- C3H11N6O3PS2 in P-1: r2SCAN+rVV10 ∂E_g/∂p -54.0 meV/GPa, calculated volume deformation potential of the band gap a_V 0.85 eV, calculated volume deformation potential of the minimum direct band gap 0.84 eV, bulk modulus 15.8 GPa
- arsenic mononitride in Cm: r2SCAN+rVV10 ∂E_g/∂p -53.6 meV/GPa, calculated volume deformation potential of the band gap a_V 0.47 eV, calculated volume deformation potential of the minimum direct band gap 0.14 eV, bulk modulus 8.8 GPa
- BST 50/50 in P4/mmm: DFT-r2SCAN ∂E_g/∂p 12.9 meV/GPa, calculated volume deformation potential of the band gap a_V -2.39 eV, calculated volume deformation potential of the minimum direct band gap -2.79 eV, bulk modulus 185 GPa
- P1 Sc1 Se4 in C2/m: r2SCAN+rVV10 ∂E_g/∂p -16.6 meV/GPa, calculated volume deformation potential of the band gap a_V 0.35 eV, calculated volume deformation potential of the minimum direct band gap 0.65 eV, bulk modulus 21.0 GPa
- Sc4O4S3 in Amm2: DFT-r2SCAN ∂E_g/∂p 9.6 meV/GPa, calculated volume deformation potential of the band gap a_V -1.12 eV, calculated volume deformation potential of the minimum direct band gap -0.94 eV, bulk modulus 117 GPa
- La2YScS6 in P21/c: DFT-r2SCAN ∂E_g/∂p -12.5 meV/GPa, calculated volume deformation potential of the band gap a_V 0.91 eV, calculated volume deformation potential of the minimum direct band gap 0.91 eV, bulk modulus 72.6 GPa
- Fe2 O5 Sr3 in Immm: r2SCAN+U ∂E_g/∂p -22.1 meV/GPa, calculated volume deformation potential of the band gap a_V 2.29 eV, calculated volume deformation potential of the minimum direct band gap 1.98 eV, fractional change in magnetic moment per fractional change in volume 0.09, bulk modulus 103 GPa
- Bi2 O7 Pd2 in Fd-3m: DFT-r2SCAN ∂E_g/∂p -0.4 meV/GPa, calculated volume deformation potential of the band gap a_V 0.08 eV, calculated volume deformation potential of the minimum direct band gap 0.08 eV, bulk modulus 186 GPa